According to LAK with a full core hole on r²SCAN geometries, an O atom (of a hydroxyl; neighbours Ga at 1.89 Å (which has 5 O), Ga at 2.05 Å (5 O); H at 1.001 Å; 1.0 Å from the defect) at interstitial H (charge +1; as a hydroxyl; nearest metals Ga at 2.4 Å, Ga at 2.4 Å, Zn at 2.6 Å, Zn at 2.7 Å and In at 2.8 Å) in In-Ga-Zn oxide (amorphous, 1:2:1 metal atomic ratio) (smeared by 1 eV, energy axis anchored to the peak position measured for ZnO) (remark: not checked against measurements; a learned potential made the glass) has a peak absorption cross section at the oxygen K edge (1st peak out of 2) of 0.95 Mb and an O K-edge absorption cross section at the 2nd of 2 peaks of 1.58 Mb.

At the r²SCAN with half a core hole level, an O atom (neighbours Ga at 1.85 Å (which has 5 O), Ga at 1.87 Å (4 O), In at 2.27 Å (6 O)) in In-Ga-Zn oxide (amorphous, 1:4:1 metal atomic ratio) (quenched structure 3, no defects, broadening of 1 eV, energy axis shifted so the ZnO peak matches experiment) (remark: not checked against measurements; a learned potential made the glass) shows a height of the only peak in the O K-edge absorption cross-section of 0.99 Mb.

According to r²SCAN with half a core hole, an O atom (neighbours Ga at 1.84 Å (which has 4 O), In at 2.08 Å (5 O), In at 2.18 Å (5 O)) in amorphous InGaZnO₄ with a low mass density of 5.24 g cm⁻³ (quenched structure 6, no defects, broadening of 1 eV, energy axis shifted so the ZnO peak matches experiment) (remark: not checked against measurements; a learned potential made the glass) has a peak absorption cross section at the oxygen K edge (1st peak out of 2) of 0.93 Mb and an O K-edge absorption cross section at the 2nd of 2 peaks of 1.25 Mb.

According to r²SCAN with a full core hole, an O atom (neighbours Ga at 1.80 Å (which has 4 O), Ga at 1.86 Å (4 O), Zn at 1.99 Å (4 O)) in gallium zinc oxide (amorphous, 5 Ga per 1 Zn) (quenched structure 3, no defects, broadening of 1 eV, energy axis shifted so the ZnO peak matches experiment) (remark: not checked against measurements; a learned potential made the glass) has a peak absorption cross section at the oxygen K edge (1st peak out of 2) of 0.97 Mb and an O K-edge absorption cross section at the 2nd of 2 peaks of 0.97 Mb.

According to r²SCAN with a full core hole, an O atom (neighbours Ga at 1.91 Å (which has 3 O), Ga at 1.98 Å (5 O), Zn at 2.03 Å (4 O), In at 2.29 Å (6 O); 2.97 Å from the defect) at an O vacancy (charge 0; the missing O was bonded to 1 In, 1 Ga and 1 Zn; nearest metals Ga at 1.6 Å, In at 1.6 Å, Zn at 2.0 Å, In at 3.3 Å and Zn at 3.4 Å) in In-Ga-Zn oxide (amorphous, 2:1:2 metal atomic ratio) (smeared by 1 eV, energy axis anchored to the peak position measured for ZnO) (remark: not checked against measurements; a learned potential made the glass) has a peak absorption cross section at the oxygen K edge (1st peak out of 2) of 0.89 Mb and an O K-edge absorption cross section at the 2nd of 2 peaks of 0.87 Mb.

According to r²SCAN with half a core hole, an O atom (neighbours Ga at 1.88 Å (which has 5 O), Ga at 1.88 Å (5 O), Ga at 1.97 Å (5 O)) in amorphous In-Ga oxide (In:Ga = 1:5) (defect-free, quenched sample 4, 1 eV broadening, energy scale calibrated to ZnO's measured peak) (remark: not checked against measurements; a learned potential made the glass) has a peak absorption cross section at the oxygen K edge (1st peak out of 3) of 1.37 Mb, an O K-edge absorption cross section at the 2nd of 3 peaks of 1.00 Mb and an O K-edge XANES intensity at the top of peak 3 of 3 (as a cross section) of 0.53 Mb.

According to r²SCAN with half a core hole, an O atom (neighbours Zn at 1.91 Å (which has 4 O), Zn at 1.94 Å (4 O), Zn at 1.96 Å (4 O), Ga at 2.05 Å (4 O)) in amorphous Ga-Zn oxide (Ga:Zn = 1:2) (defect-free, quenched sample 7, 1 eV broadening, energy scale calibrated to ZnO's measured peak) (remark: not checked against measurements; a learned potential made the glass) has a peak absorption cross section at the oxygen K edge (1st peak out of 3) of 1.14 Mb, an O K-edge absorption cross section at the 2nd of 3 peaks of 1.14 Mb and an O K-edge XANES intensity at the top of peak 3 of 3 (as a cross section) of 0.53 Mb.

At the r²SCAN with a full core hole level, an O atom (neighbours In at 2.14 Å (which has 6 O), In at 2.15 Å (7 O), In at 2.19 Å (6 O), In at 2.26 Å (5 O)) in indium zinc oxide (amorphous, 5 In per 1 Zn) (quenched structure 6, no defects, broadening of 1 eV, energy axis shifted so the ZnO peak matches experiment) (remark: not checked against measurements; a learned potential made the glass) shows a peak absorption cross section at the oxygen K edge (1st peak out of 2) of 1.22 Mb and an O K-edge absorption cross section at the 2nd of 2 peaks of 0.95 Mb.

At the LAK with a full core hole on r²SCAN geometries level, an O atom (neighbours Zn at 1.90 Å (which has 3 O), Zn at 1.92 Å (4 O), Zn at 2.01 Å (4 O), Zn at 2.04 Å (4 O); 2.4 Å from the defect) at an O vacancy (charge +2; the missing O was bonded to 4 Zn; nearest metals Zn at 1.9 Å, Zn at 2.3 Å, Zn at 2.3 Å, Zn at 2.6 Å and Zn at 3.1 Å) in indium zinc oxide (amorphous, 1 In per 5 Zn) (smeared by 1 eV, energy axis anchored to the peak position measured for ZnO) (remark: not checked against measurements; a learned potential made the glass) shows a peak absorption cross section at the oxygen K edge (1st peak out of 3) of 0.89 Mb, an O K-edge absorption cross section at the 2nd of 3 peaks of 0.73 Mb and an O K-edge XANES intensity at the top of peak 3 of 3 (as a cross section) of 0.55 Mb.

At the LAK with a full core hole on r²SCAN geometries level, the mean spectrum of 48 random O atoms in amorphous In-Ga-Zn oxide (In:Ga:Zn = 4:2:3) (defect-free, 1 eV broadening, energy scale calibrated to ZnO's measured peak) (remark: not checked against measurements; a learned potential made the glass) shows a height of the only peak in the O K-edge absorption cross-section of 0.87 Mb.

At the r²SCAN with a full core hole level, an O atom (neighbours Ga at 1.84 Å (which has 4 O), In at 2.08 Å (6 O), In at 2.17 Å (6 O)) in In-Ga-Zn oxide (amorphous, 2:1:3 metal atomic ratio) (quenched structure 6, no defects, broadening of 1 eV, energy axis shifted so the ZnO peak matches experiment) (remark: not checked against measurements; a learned potential made the glass) shows a peak absorption cross section at the oxygen K edge (1st peak out of 3) of 1.23 Mb, an O K-edge absorption cross section at the 2nd of 3 peaks of 0.86 Mb and an O K-edge XANES intensity at the top of peak 3 of 3 (as a cross section) of 0.44 Mb.

According to r²SCAN with half a core hole, an O atom (of a hydroxyl; neighbours Ga at 1.87 Å (which has 4 O), Ga at 2.22 Å (5 O); H at 0.969 Å; 0.97 Å from the defect) at interstitial H (charge +1; as a hydroxyl; nearest metals Ga at 2.4 Å, Ga at 2.7 Å, Ga at 3.1 Å, Ga at 3.3 Å and Ga at 3.3 Å) in amorphous Ga2O3 (1 eV broadening, energy scale calibrated to ZnO's measured peak) (remark: not checked against measurements; a learned potential made the glass) has a peak absorption cross section at the oxygen K edge (1st peak out of 4) of 1.12 Mb, an O K-edge absorption cross section at the 2nd of 4 peaks of 0.92 Mb, an O K-edge XANES intensity at the top of peak 3 of 4 (as a cross section) of 1.14 Mb and an O K-edge absorption cross section at the 4th of 4 peaks of 0.51 Mb.

According to r²SCAN with a full core hole, an O atom (neighbours Ga at 1.81 Å (which has 4 O), Ga at 2.00 Å (5 O), In at 2.19 Å (6 O)) in amorphous In-Ga oxide (In:Ga = 2:1) (defect-free, quenched sample 1, 1 eV broadening, energy scale calibrated to ZnO's measured peak) (remark: not checked against measurements; a learned potential made the glass) has a peak absorption cross section at the oxygen K edge (1st peak out of 2) of 1.20 Mb and an O K-edge absorption cross section at the 2nd of 2 peaks of 0.69 Mb.

At the r²SCAN with a full core hole level, the mean spectrum of 8 random O atoms in In-Ga-Zn oxide (amorphous, 10:1:1 metal atomic ratio) (quenched structure 5, no defects, broadening of 1 eV, energy axis shifted so the ZnO peak matches experiment) (remark: not checked against measurements; a learned potential made the glass) shows a peak absorption cross section at the oxygen K edge (1st peak out of 2) of 1.06 Mb and an O K-edge absorption cross section at the 2nd of 2 peaks of 0.70 Mb.

According to r²SCAN with half a core hole, an O atom (neighbours In at 2.07 Å (which has 5 O), In at 2.13 Å (5 O), In at 2.15 Å (6 O)) in indium zinc oxide (amorphous, 2 In per 1 Zn) (quenched structure 3, no defects, broadening of 1 eV, energy axis shifted so the ZnO peak matches experiment) (remark: not checked against measurements; a learned potential made the glass) has a peak absorption cross section at the oxygen K edge (1st peak out of 3) of 1.23 Mb, an O K-edge absorption cross section at the 2nd of 3 peaks of 1.02 Mb and an O K-edge XANES intensity at the top of peak 3 of 3 (as a cross section) of 0.53 Mb.

At the LAK with a full core hole on r²SCAN geometries level, an O atom (neighbours Ga at 1.84 Å (which has 4 O), Zn at 1.93 Å (4 O), Zn at 2.12 Å (4 O), Zn at 2.20 Å (4 O)) in gallium zinc oxide (amorphous, 1 Ga per 1 Zn) (quenched structure 8, no defects, broadening of 1 eV, energy axis shifted so the ZnO peak matches experiment) (remark: not checked against measurements; a learned potential made the glass) shows a peak absorption cross section at the oxygen K edge (1st peak out of 2) of 1.38 Mb and an O K-edge absorption cross section at the 2nd of 2 peaks of 0.43 Mb.

At the r²SCAN with half a core hole level, an O atom (neighbours Zn at 1.88 Å (which has 3 O), Zn at 1.96 Å (4 O), Zn at 2.00 Å (4 O), Zn at 2.08 Å (4 O)) in amorphous Ga-Zn oxide (Ga:Zn = 1:5) (defect-free, quenched sample 4, 1 eV broadening, energy scale calibrated to ZnO's measured peak) (remark: not checked against measurements; a learned potential made the glass) shows a peak absorption cross section at the oxygen K edge (1st peak out of 3) of 0.90 Mb, an O K-edge absorption cross section at the 2nd of 3 peaks of 1.33 Mb and an O K-edge XANES intensity at the top of peak 3 of 3 (as a cross section) of 0.68 Mb.

According to LAK with a full core hole on r²SCAN geometries, an O atom (neighbours Ga at 1.85 Å (which has 5 O), In at 2.11 Å (6 O), In at 2.20 Å (6 O)) in In-Ga-Zn oxide (amorphous, 3:2:1 metal atomic ratio) (quenched structure 7, no defects, broadening of 1 eV, energy axis shifted so the ZnO peak matches experiment) (remark: not checked against measurements; a learned potential made the glass) has a peak absorption cross section at the oxygen K edge (1st peak out of 3) of 0.80 Mb, an O K-edge absorption cross section at the 2nd of 3 peaks of 0.69 Mb and an O K-edge XANES intensity at the top of peak 3 of 3 (as a cross section) of 0.74 Mb.

At the LAK with a full core hole on r²SCAN geometries level, an O atom (neighbours Ga at 1.87 Å (which has 6 O), In at 2.08 Å (6 O), In at 2.12 Å (5 O); 3.84 Å from the defect) at an O vacancy (charge +2; the missing O was bonded to 2 In and 2 Zn; nearest metals In at 1.8 Å, Zn at 2.0 Å, Zn at 2.3 Å, In at 3.0 Å and Ga at 3.3 Å) in amorphous In-Ga-Zn oxide (In:Ga:Zn = 2:3:1) (1 eV broadening, energy scale calibrated to ZnO's measured peak) (remark: not checked against measurements; a learned potential made the glass) shows a peak absorption cross section at the oxygen K edge (1st peak out of 3) of 0.83 Mb, an O K-edge absorption cross section at the 2nd of 3 peaks of 0.94 Mb and an O K-edge XANES intensity at the top of peak 3 of 3 (as a cross section) of 0.39 Mb.

At the r²SCAN with a full core hole level, an O atom (neighbours Ga at 1.84 Å (which has 5 O), Zn at 1.99 Å (5 O), Zn at 2.06 Å (5 O), In at 2.11 Å (5 O)) in In-Ga-Zn oxide (amorphous, 5:1:6 metal atomic ratio) (quenched structure 5, no defects, broadening of 1 eV, energy axis shifted so the ZnO peak matches experiment) (remark: not checked against measurements; a learned potential made the glass) shows a peak absorption cross section at the oxygen K edge (1st peak out of 3) of 1.16 Mb, an O K-edge absorption cross section at the 2nd of 3 peaks of 0.60 Mb and an O K-edge XANES intensity at the top of peak 3 of 3 (as a cross section) of 0.63 Mb.

According to r²SCAN with half a core hole, the mean spectrum of 8 random O atoms in In₂O₃ in the amorphous phase (quenched structure 5, no defects, broadening of 1 eV, energy axis shifted so the ZnO peak matches experiment) (remark: not checked against measurements; a learned potential made the glass) has a peak absorption cross section at the oxygen K edge (1st peak out of 2) of 1.13 Mb and an O K-edge absorption cross section at the 2nd of 2 peaks of 0.82 Mb.

At the r²SCAN with a full core hole level, an O atom (neighbours Ga at 1.89 Å (which has 5 O), Ga at 1.89 Å (5 O), In at 2.17 Å (6 O)) in indium gallium oxide (amorphous, 1 In per 1 Ga) (quenched structure 8, no defects, broadening of 1 eV, energy axis shifted so the ZnO peak matches experiment) (remark: not checked against measurements; a learned potential made the glass) shows a peak absorption cross section at the oxygen K edge (1st peak out of 3) of 1.16 Mb, an O K-edge absorption cross section at the 2nd of 3 peaks of 0.67 Mb and an O K-edge XANES intensity at the top of peak 3 of 3 (as a cross section) of 0.87 Mb.

According to r²SCAN with a full core hole, an O atom (neighbours Ga at 1.86 Å (which has 5 O), Ga at 1.89 Å (5 O), In at 2.23 Å (6 O), In at 2.29 Å (6 O)) in In-Ga-Zn oxide (amorphous, 4:1:1 metal atomic ratio) (quenched structure 1, no defects, broadening of 1 eV, energy axis shifted so the ZnO peak matches experiment) (remark: not checked against measurements; a learned potential made the glass) has a peak absorption cross section at the oxygen K edge (1st peak out of 2) of 1.07 Mb and an O K-edge absorption cross section at the 2nd of 2 peaks of 1.06 Mb.

According to r²SCAN with half a core hole, an O atom (neighbours Ga at 1.82 Å (which has 5 O), In at 2.15 Å (6 O), In at 2.30 Å (6 O), In at 2.53 Å (6 O)) in In-Ga-Zn oxide (amorphous, 2:1:1 metal atomic ratio) (quenched structure 8, no defects, broadening of 1 eV, energy axis shifted so the ZnO peak matches experiment) (remark: not checked against measurements; a learned potential made the glass) has a peak absorption cross section at the oxygen K edge (1st peak out of 3) of 1.20 Mb, an O K-edge absorption cross section at the 2nd of 3 peaks of 0.95 Mb and an O K-edge XANES intensity at the top of peak 3 of 3 (as a cross section) of 0.46 Mb.